Within r²SCAN+rVV10, Ac2OsGa (space group Pmmn, No. 59) is found to have an energy of formation of -0.26 eV/atom.

Cu4TeI2 (space group P-3m1, No. 164) was studied in HSE06+D3, where its energy of formation equals -0.16 eV/atom.

potassium molybdate (space group C2/m, No. 12) was studied in r²SCAN, where its energy of formation equals -2.28 eV/atom. When it is measured, the formation enthalpy is -1498.7 kJ/mol (298 K).

Within r²SCAN+rVV10, Ca2Mg2CuP3 (space group P-6m2, No. 187) is found to have an energy of formation of -0.91 eV/atom.

LiZnAlF6 (space group Cmmm) was studied in r²SCAN, where its energy of formation equals -3.29 eV/atom.

Within r²SCAN, Na4Mg3ZnH12 (space group P-1, No. 2) is found to have an energy of formation of -0.24 eV/atom.

Within r²SCAN, KIr2B2H (space group I4mm, No. 107) is found to have an energy of formation of -0.38 eV/atom.

sodium hafnate (space group C2/m, No. 12) was studied in HSE06, where its energy of formation equals -2.68 eV/atom.

Within r²SCAN+rVV10, TaVO5 (space group P2_1/c, No. 14) is found to have an energy of formation of -2.83 eV/atom.

Ba2CuSi (space group Cmcm, No. 63) was studied in r²SCAN, where its energy of formation equals -0.25 eV/atom.

ThOI2 (space group Cmcm, No. 63) was studied in r²SCAN+rVV10, where its energy of formation equals -2.46 eV/atom. Measurements on ThOI2 (phase not stated) find a formation enthalpy of -955 kJ/mol (298 K).

rock-salt ZrS (space group Fm-3m) was studied in PBE, where its energy of formation equals -1.39 eV/atom.

Within r²SCAN, LaEuRu6B4 (space group Pmmm) is found to have an energy of formation of -0.40 eV/atom.

Th2PaO5Te (space group P4/nmm, No. 129) was studied in r²SCAN+rVV10, where its energy of formation equals -3.67 eV/atom.

Within r²SCAN, AgMgCl3 (space group R-3) is found to have an energy of formation of -1.54 eV/atom.

Be2Ga5AlI12 (space group P21) was studied in r²SCAN+rVV10, where its energy of formation equals -0.48 eV/atom.

Within r²SCAN, Rh2GaSn2 (space group P-3m1) is found to have an energy of formation of -0.49 eV/atom.

Hg3Se2Cl2 (space group I213) was studied in r²SCAN, where its energy of formation equals -0.57 eV/atom.

rhombohedral sodium azide was studied in HSE06+D3, where its energy of formation equals -0.08 eV/atom. In experiments on it, the formation enthalpy is 21.71 kJ/mol, or 0.05625 eV/atom (298 K).

Within r²SCAN+rVV10, TlYO2Br2 (space group P21/m) is found to have an energy of formation of -1.94 eV/atom.

Within r²SCAN+rVV10, CaThBi4 (space group Cmcm, No. 63) is found to have an energy of formation of -0.66 eV/atom.

ScRh3B (space group Pm-3m, No. 221) was studied in r²SCAN+rVV10, where its energy of formation equals -0.79 eV/atom.

Within r²SCAN, Nb4BeAs (space group P4/mcc, No. 124) is found to have an energy of formation of -0.37 eV/atom.

Pr3Al4Si6 (space group P-3m1) was studied in r²SCAN, where its energy of formation equals -0.49 eV/atom.